Calculated properties

crystal	space group	case	functional	ρ_0 [μΩ·cm]	residual resistivity per unit defect concentration [μΩ cm per % of sites]
CuAl2	I4/mcm	randomly placed Ti atoms on Al sites, 6.2 per 100 lattice sites, or 9% of the Al sites, atoms at rest, averaged over directions	LDA + Kubo-Greenwood on PBEsol geometries	63.6	10
cubic Mo	Im-3m, #229	Hf randomly substituted for Mo, defect-to-lattice-site ratio 12.0:100, frozen ions, orientationally averaged	LDA + Kubo-Greenwood on PBEsol geometries	11.0	0.92